Calculated properties

With MACE-MPA-0 (machine-learned potential), we obtain for Ba2HgB2O6 in R-3m a C11 of 113.6 GPa, a C12 of 135.2 GPa, a C13 of 47.77 GPa, a C33 of 74.97 GPa and a C44 of -4.36 GPa.
Calculations on hexagonal ZrTiN2 in P-6m2 with LAK (remark: doubtful: it includes the strain energy of another functional's geometry) yield an enthalpy of formation of -1.41 eV per atom.
Calculations on rhombohedral AgFeC2O6 in R-3 (-2% uniaxial deformation along [0001]) with r²SCAN (remark: not the ground state) yield a total magnetic moment per atom of 0.50 μB per atom.
With GGA-PBEsol, we obtain for monoclinic FeNi3B4 in Cm ([010]–[001] shear strain: +0.75%) an average distance from each atom to its closest neighbor of 1.931 angstrom, a shortest bond length from Fe to its first coordination sphere of 2.048 angstrom and a largest Fe–ligand distance in the first coordination shell of 2.146 angstrom.
With GGA-PBE, we obtain for orthorhombic Mo2PtAg in Pmm2 (uniaxially strained by +2% along [001], zero transverse strain) an average distance from each atom to its closest neighbor of 2.745 angstrom, a shortest bond length from Pt to its first coordination sphere of 2.745 angstrom and a largest Pt–ligand distance in the first coordination shell of 2.989 angstrom.
With GGA-PBE, we obtain for orthorhombic MoAg in Cmme an average volume per atom of 16.9 Å³/atom.
With GGA-PBEsol, we obtain for CsBrF in I4/mmm (-1.5% biaxial strain in the (001) plane) a cell parameter a of 4.214 angstrom, a length of lattice vector c of 19.74 angstrom, a density ρ of 4.392 g/cm3, an average distance from each atom to its closest neighbor of 2.581 angstrom, a shortest bond length from F to its first coordination sphere of 2.431 angstrom and a largest F–ligand distance in the first coordination shell of 2.431 angstrom.
Calculations on Ba3TaTi2O9 in P4/mmm (-1% biaxial strain in the (001) plane) with MACE-MPA-0 (machine-learned potential) yield a total energy per atom referenced to zero strain of 2.606 meV atom⁻¹ and a direction-averaged in-plane stress σip (positive for tension) of -3.114 GPa.